Calculated properties

| crystal | space group | system | theory | remark | result |
|---|---|---|---|---|---|
| β-gallium oxide | C2/m, #12 | Ni_{Ga} center, charge 0, spin 1/2, on the Ga site with 6 O at a mean 2.00 Å, about C1 symmetry, nucleus: O with 3 Ga at 1.88 to 2.13 Å and 1 Ni at 1.89 Å, 1.89 Å from the atom with the most spin | PBEsol on HSE06 geometries | the sign means little, as η is near 1 | CQ(¹⁷O) -3.38 MHz |
| anatase TiO2(001) hydroxylated to 4.7 terminal OH groups/nm² | - | O atom (in C2F3O2; bonded to C; accepting an H bond from O) of the adsorbed product of the step OH* + CF3COOH → O2CCF3* + H2O, at a coverage of 0.78/nm² | HSE06 ΔSCF on r²SCAN+rVV10 geometries | not checked against measurements; the real surface's full reconstruction is left out; the product may have lower forms | O 1s XPS chemical shift referenced to the O atom bonded to C in the free CF3COOH molecule -1.86 eV |
| thermal ALD of Ru on Ru(0001) from Ru(cymene)(chd), then O2, then NH3 | - | doses: 10 Pa for 2 s then 100 Pa for 10 s then 100 Pa for 10 s, with 5 s purges, chd: 1,3-cyclohexadiene, cymene: p-cymene | a mean-field microkinetic model on optB88-vdW//rev-vdW-DF2 (worse than guessing on published processes) | this model missed its lab check; the model has no sink for the precursor's carbon, so any that stays limits growth; no growth of Ru, with solid RuO2 favoured; that may be false, as this functional puts deposition too far uphill | net GPC (Ru, 100 °C) 0.00 atoms/nm² |
| gas-phase reaction BHCl2 → BCl + HCl | - | - | ωB97M(2)//PBE0-D3(BJ) | not checked against measurements | ΔH_rxn at 298 K 348.6 kJ mol⁻¹ |
| amorphous Ga-Zn oxide (Ga:Zn = 5:1) | - | O atom (of a hydroxyl; neighbours Ga at 1.84 Å (which has 4 O), Ga at 1.89 Å (5 O); H at 1.044 Å; 1.04 Å from the defect) at interstitial H (charge +1; as a hydroxyl; nearest metals Ga at 2.3 Å, Ga at 2.4 Å, Zn at 2.4 Å, Ga at 2.7 Å and Ga at 2.8 Å) | r²SCAN ΔSCF | a learned potential made the glass; without the cell's charged background, about 0.2 eV higher per unit of positive charge | ΔEB(O 1s) with respect to the pristine-film O average 0.95 eV |
| HfSiO4 | I41/amd | Nb on Hf's site | r²SCAN with HSE06 band edges | such peaks were too low in GaN; this method missed its lab check on levels | photoluminescence peak energy for radiative recombination of a valence-band hole with the defect in charge state 0 3.09 eV |
| Mo single atom + V_Se(top) in free-standing 1T-PtSe2 monolayer | - | - | HSE06+rVV10 on r²SCAN+rVV10 geometries | not checked against measurements; from below, a trap on the path costs more to leave; assumes that the spin changes freely | penetration barrier from above, relative to the landing site 2.80 eV; permeation barrier through the sheet from the lower side, relative to the adsorption site where the atom lands 0.26 eV |
| CH3N(CH3)NH* → N(CH3)2* + NH* on N/Ti-terminated TiN(100) | - | - | harmonic transition-state theory on RPBE//rev-vdW-DF2 | - | log10(kf/s⁻¹) at 200 °C 4.4; log10(kf/s⁻¹) at 300 °C 6.0; log10(kf/s⁻¹) at 400 °C 7.1; log10 of the site-normalized backward rate constant in s⁻¹ at unit coverages, 300 °C -3.1 |
| low-cristobalite SiO2(101) surface with 4.9 F per 100 Å² | - | etch step (*O)3SiF + Cl(g) → (*O)2SiClF + *O• (Cl• breaking the Si-O back bond, from the Si side), 1.63 nm² surface cell | HSE06-D3(BJ)//r²SCAN+rVV10 with a CCSD(T) cluster correction | this method missed its lab check on barriers; a lower path may exist; semilocal DFT tends to lower or remove radicals' barriers | intrinsic activation barrier (referenced to the adsorbed reactants) 1.96 eV; activation energy of the reverse reaction 0.54 eV; overall energy barrier (largest rise from any state to a later one) 1.96 eV |
| clean W(110) | - | (diisopropylamino)silane adsorbed on a full inhibitor layer of aniline (bound by aniline → C6H6N* + ½ H2; 2.0 per nm²), less one molecule per cell,, 1.48 nm² supercell, gas pressure 10 Pa | transition-state theory on optB88-vdW//r²SCAN+rVV10 | not checked against measurements; with estimated vibrations | log10(equilibrium coverage) of the molecularly adsorbed species at 250 °C, as a fraction of sites and with reactions neglected 0.0 |
| monoclinic ZrO2, space group P21/c | - | epitaxially strained to the (001) plane of the polar phase at 0% biaxial strain, in its own lowest-energy orientation | r²SCAN+rVV10 | - | Zr effective coordination number 6.7; mean bond length of zirconium atoms 2.142 Å; O effective coordination number 3.4; mean bond length of oxygen atoms 2.141 Å |
| reaction between the adsorbates Al(N(CH3)2) and H that leaves one Al adatom and surface-bound HN(CH3)2 on RhAl(110) terminated by aluminum and rhodium | - | - | optB88-vdW//rev-vdW-DF2 | the same calculation in rev-vdW-DF2 missed its lab check; the saddle is only one stage's, and another may be higher; DFT didn't follow the whole path | reaction barrier referenced to the separately adsorbed reactants 1.19 eV |
| a-InGaZnO4 model prepared by cooling at 270 K/ps | - | Ga atom (bonded to 4 O; 3.54 Å from the defect) at an O vacancy holding one H (charge +1; as H on metal; the missing O was bonded to 2 In, 1 Ga and 1 Zn; nearest metals In at 2.0 Å, Zn at 2.2 Å, In at 2.8 Å, Ga at 3.3 Å and Ga at 3.5 Å) | r²SCAN | such values missed their lab check; a learned potential made the glass; includes a lasting rearrangement of the glass | ⁷¹Ga NMR quadrupolar coupling parameter C_Q 18.2 MHz; η (EFG) 0.44 |
| the reaction CHC(CF3)O* → CF3CO* + CH* on Ir(211) | - | - | r²SCAN+rVV10//rev-vdW-DF2 | the same calculation in rev-vdW-DF2 missed its lab check | activation energy from the adsorbed reactant 0.89 eV |
| adatom in the Mo/bcc-Mo(211) system | - | bigger slab supercell, 165 atomic sites, without reconstruction | RPBE | not checked against measurements | bulk-referenced formation energy 0.82 eV |
| Au2TiAl | Fm-3m, #225 | cell and coordinates from the r²SCAN meta-GGA | PBEsol + Boltzmann transport with a constant relaxation time | the same calculation in r2SCAN missed its lab check on Hall coefficients for a constant mean free path; the lattice has imaginary phonons at 295 K in one or more functionals | ordinary Hall coefficient for ωcτ ≪ 1 at 295 K (RH < 0 for electrons) -3.81 ×10⁻¹⁰ m³/C |